Ca3SbBO3 [P63/mmc], carriers: electrons
functional: HSE06
me* (HSE06, lightest direction): 0.51 m₀
HSE06 electron effective mass along the heaviest direction: 1.58 m₀
assured m*_DOS,e (HSE06): 1.59 m₀
electron Fermi-surface complexity factor calculated with the HSE06 hybrid functional: 3.7
assured Nv*K* for electrons (HSE06): 3.7
smallest HSE06-calculated vertical energy difference between the electron band and the next band near the CB edge: 0.09 eV

SrSb2O4 [C2/m], carriers: electrons
functional: HSE06
me* (HSE06, lightest direction): 0.76 m₀
HSE06 electron effective mass along the heaviest direction: 6.61 m₀
assured m*_DOS,e (HSE06): 2.02 m₀
electron Fermi-surface complexity factor calculated with the HSE06 hybrid functional: 2.4
assured Nv*K* for electrons (HSE06): 2.4
smallest HSE06-calculated vertical energy difference between the electron band and the next band near the CB edge: 0.04 eV

SnSe15O32 [Cm], carriers: electrons
functional: HSE06
me* (HSE06, lightest direction): 0.84 m₀
HSE06 electron effective mass along the heaviest direction: 7.01 m₀
assured m*_DOS,e (HSE06): 2.26 m₀
electron Fermi-surface complexity factor calculated with the HSE06 hybrid functional: 1.3
assured Nv*K* for electrons (HSE06): 1.3
smallest HSE06-calculated vertical energy difference between the electron band and the next band near the CB edge: 0.60 eV

ReP4 [P-1], carriers: electrons
functional: HSE06
me* (HSE06, lightest direction): 0.13 m₀
HSE06 electron effective mass along the heaviest direction: 0.76 m₀
assured m*_DOS,e (HSE06): 0.52 m₀
electron Fermi-surface complexity factor calculated with the HSE06 hybrid functional: 2.9
assured Nv*K* for electrons (HSE06): 2.9
smallest HSE06-calculated vertical energy difference between the electron band and the next band near the CB edge: 0.93 eV

Sr2ZnMoO6 [P21/c], carriers: electrons
functional: HSE06
me* (HSE06, lightest direction): 1.80 m₀
HSE06 electron effective mass along the heaviest direction: 2.31 m₀
assured m*_DOS,e (HSE06): 2.07 m₀
electron Fermi-surface complexity factor calculated with the HSE06 hybrid functional: 2.1
assured Nv*K* for electrons (HSE06): 1.1
smallest HSE06-calculated vertical energy difference between the electron band and the next band near the CB edge: 0.00 eV

Cs6Cr2O7 [P21/c], carriers: electrons
functional: HSE06
remark: without spin-orbit coupling
me* (HSE06, lightest direction): 0.53 m₀
HSE06 electron effective mass along the heaviest direction: 0.80 m₀
assured m*_DOS,e (HSE06): 0.60 m₀
electron Fermi-surface complexity factor calculated with the HSE06 hybrid functional: 0.9
assured Nv*K* for electrons (HSE06): 0.9
smallest HSE06-calculated vertical energy difference between the electron band and the next band near the CB edge: 0.19 eV

scheelite-type HfGeO4, carriers: electrons
functional: HSE06
me* (HSE06, lightest direction): 0.65 m₀
HSE06 electron effective mass along the heaviest direction: 2.11 m₀
assured m*_DOS,e (HSE06): 2.44 m₀
electron Fermi-surface complexity factor calculated with the HSE06 hybrid functional: 4.9
assured Nv*K* for electrons (HSE06): 4.9
smallest HSE06-calculated vertical energy difference between the electron band and the next band near the CB edge: 0.61 eV

Mg14HgFeSi8O32 [P-1], carriers: electrons
functional: HSE06
remark: without spin-orbit coupling
me* (HSE06, lightest direction): 0.58 m₀
HSE06 electron effective mass along the heaviest direction: 1.11 m₀
assured m*_DOS,e (HSE06): 0.59 m₀
electron Fermi-surface complexity factor calculated with the HSE06 hybrid functional: 0.7
assured Nv*K* for electrons (HSE06): 0.7
smallest HSE06-calculated vertical energy difference between the electron band and the next band near the CB edge: 0.90 eV

HfSnO4 [P2/c], carriers: electrons
functional: HSE06
me* (HSE06, lightest direction): 0.39 m₀
HSE06 electron effective mass along the heaviest direction: 0.85 m₀
assured m*_DOS,e (HSE06): 0.49 m₀
electron Fermi-surface complexity factor calculated with the HSE06 hybrid functional: 1
assured Nv*K* for electrons (HSE06): 1
smallest HSE06-calculated vertical energy difference between the electron band and the next band near the CB edge: 1.23 eV

Ga3AlP4 [I-42m], carriers: electrons
functional: HSE06
me* (HSE06, lightest direction): 0.36 m₀
HSE06 electron effective mass along the heaviest direction: 0.42 m₀
assured m*_DOS,e (HSE06): 0.68 m₀
electron Fermi-surface complexity factor calculated with the HSE06 hybrid functional: 6
assured Nv*K* for electrons (HSE06): 2.5
smallest HSE06-calculated vertical energy difference between the electron band and the next band near the CB edge: 0.00 eV

BaMg3GeN4 [P-1], carriers: electrons
functional: HSE06
me* (HSE06, lightest direction): 0.32 m₀
HSE06 electron effective mass along the heaviest direction: 2.29 m₀
assured m*_DOS,e (HSE06): 0.37 m₀
electron Fermi-surface complexity factor calculated with the HSE06 hybrid functional: 3.6
assured Nv*K* for electrons (HSE06): 1
smallest HSE06-calculated vertical energy difference between the electron band and the next band near the CB edge: 0.16 eV

Ga2GeTe [I-42d], carriers: electrons
functional: HSE06
me* (HSE06, lightest direction): 0.06 m₀
HSE06 electron effective mass along the heaviest direction: 0.06 m₀
electron density-of-states effective mass (HSE06): 0.06 m₀
assured m*_DOS,e (HSE06): 0.06 m₀
electron Fermi-surface complexity factor calculated with the HSE06 hybrid functional: 0.9
assured Nv*K* for electrons (HSE06): 0.9